Q: What does N12 give for orthorhombic NaBi$_{3}$O$_{4}$Br$_{2}$(110) (Amm2, no. 38) (7.8-Å-thick slab)?
A: The calculated lowest direct bandgap is 2.534 eV.